Simulation summary

Within AM05, Rb2PbTe2 (space group Ibam, No. 72) (+1.5% biaxial strain in the (001) plane) is found to have a theoretical band gap of 1.5 eV.

MnFe14Al (space group Cmmm, No. 65) (+1.5% uniaxial strain along [001]) was studied in DFT (r2SCAN), where its N(E) within ~0.4 eV of E_F equals 0.746 states/eV per atom, its degree of spin polarisation around E_F equals -17.84 % and its max. atomic spin moment m_s equals 2.597 Bohr magnetons.

Cr3Fe5 (space group Cmmm, No. 65) (-2% biaxial strain in the (001) plane) was studied in PBEsol+DMFT, where its highest long-lived on-site d-electron moment in the paramagnetic (PM) phase equals 0.567 Bohr magnetons, its max. instantaneous d moment equals 1.990 Bohr magnetons and its effective mass enhancement equals 1.637.

C10H8BrN3O2 (space group P2_1/m, No. 11) (-1% biaxial strain in the (001) plane) was studied in rVV10, where its theoretical direct band gap equals 2.164 eV.

Fe5CoNi2 (space group I4/mmm, No. 139) was studied in DFT (PBEsol), where its N(E) within ~0.2 eV of E_F equals 0.867 states/eV per atom, its degree of spin polarisation around E_F equals -34.51 % and its max. atomic spin moment m_s equals 2.568 Bohr magnetons.

PtNi8 (space group I4/mmm, No. 139) (spins ferromagnetic) was studied in vdW-DF-C09, where its net magnetization equals 0.6 Bohr magnetons per atom.

Pb3CdS4 (space group Amm2, No. 38) was studied in rev-vdW-DF2, where its hole effective mass (harmonic mean over directions) equals 0.239 m_0.

Within hybrid DFT (HSE06), thortveitite-type Mg2As2O7 (space group C2/m) is found to have a CBM effective mass of 0.41 m_0.

Within PET-OMAD-S (machine-learned potential), TaVSe5 (space group P-1, No. 2) is found to have a bulk modulus B_0 of 58 GPa.

FeIr3 (space group I4/mmm, No. 139) was studied in SevenNet-l3i5 (machine-learned potential), where its mean atomic volume equals 14 Å3/atom.

Within B1WC, BaGa2PbO6 (space group R-3) is found to have a mean atomic volume of 15 Å3/atom.

Within DFT (r2SCAN), Ru5Pt2Si2Ge2 (space group P3m1, No. 156) (at 15 GPa) is found to have a N(E) within ~0.4 eV of E_F of 0.667 states/eV per atom.

WRu (space group Imma, No. 74) was studied in DFT (PBEsol), where its theoretical band gap equals 0.0 eV. In experiments on WRu (phase not stated), the band gap is 0 eV (a metal, no gap).

Within mBEEF, UTcC2 (space group Pnma) (+4.5% shear strain between [001] and [100]) is found to have a N(E) within ~0.4 eV of E_F of 1.205 states/eV per atom.

SmCoSi (space group P4/nmm, No. 129) (at 3 GPa) was studied in DFT (PBEsol), where its volumetric change equals -4.120 %.

Within DFT (r2SCAN), ordered NiSi0.25Ge0.75 (space group Pm, No. 6) (+3% biaxial strain in the (010) plane) is found to have a N(E) within ~0.2 eV of E_F of 0.304 states/eV per atom and a mean biaxial stress (tension positive) of 3.432 GPa.

C4H4Cl2 (space group P-1, No. 2) was studied in rVV10, where its mean atomic volume equals 13 Å3/atom.

Within DFT-LDA, Sc6O (space group P-31m, No. 162) is found to have a N(E) within ~0.2 eV of E_F of 1.545 states/eV per atom.

H3CdSCl3 (space group Pm) was studied in HLE16, where its CBM effective mass equals 0.33 m_0.

Within PET-OMat-S (machine-learned potential), Pb3VN3 (space group Cmcm, No. 63) (remark: without LO-TO splitting) is found to have a top zone-centre optical mode of 713 cm-1.

Ag4Au4Al (space group Cm) (+1% biaxial strain in the (001) plane) was studied in DFT (r2SCAN), where its N(E) within ~0.2 eV of E_F equals 0.275 states/eV per atom, its strain energy per atom equals 0.968 meV per atom and its mean biaxial stress (tension positive) equals 0.857 GPa.

Within HSE06+D3(BJ), C2Cl6Se (space group P2_1/m, No. 11) (at 3 GPa) is found to have a theoretical direct band gap of 2.442 eV.

HfTi2Te6 (space group P-31m, No. 162) (-2.4% biaxial strain in the (0001) plane) was studied in r2SCAN+D3(BJ) (remark: doubtful: the average over energy may be far from the value at the Fermi level itself, and can even change the other way), where its N(E) within ~0.2 eV of E_F equals 0.401 states/eV per atom.

Within hybrid DFT (HSE06), YZr2Ge4 (space group Immm, No. 71) is found to have a theoretical band gap of 0.0 eV.

Within optB86b-vdW, Pd5Sn2 (space group P4/mmm, No. 123) is found to have a mean atomic volume of 17 Å3/atom.

Within hybrid DFT (HSE06), ordered Rb0.5K0.5PbBi (space group P3m1, No. 156) (remark: doubtful) is found to have a CBM effective mass of 0.91 m_0.

Sc5In2N7 (space group C2/m, No. 12) (C2/m order with 48% unlike pairs) was studied in DFT (r2SCAN), where its ΔE relative to the C2/m ordered structure (38% unlike pairs) equals 6.047 meV per atom.

Zr3CuN (space group Cmcm, No. 63) was studied in DFT (PBEsol), where its a-axis lattice constant equals 3.301 Å, its cell parameter along the b axis equals 11.11 Å, its lattice parameter c equals 8.790 Å, its ρ equals 7.240 g/cm3 and its nearest-neighbor distance averaged over all atoms equals 2.341 Å.

Within DFT (PBEsol), Mn2CoSi (space group I4/mmm) (remark: doubtful) is found to have a G_H of 116.2 GPa, a polycrystalline Young's modulus (Hill) of 298.2 GPa, an elastic constant C11 of 414.3 GPa, an elastic constant C12 of 102.5 GPa, an elastic constant C13 of 179.1 GPa and an elastic constant C33 of 313.7 GPa.

CrPt9Au2 (space group P4/mmm, No. 123) (on the lattice of CrPt9Cu2) was studied in hybrid DFT (HSE06), where its net magnetization equals 0.4 Bohr magnetons per atom.

Within DFT (PBEsol), LuNi5 (space group P6/mmm, No. 191) is found to have a net magnetization of 0.2 Bohr magnetons per atom.

Within PET-OMat-S (machine-learned potential), Ba5Mn5O13 (space group P4/m, No. 83) is found to have a lowest optical-branch frequency at the BZ center (negative for an imaginary mode) of 81.24 cm-1.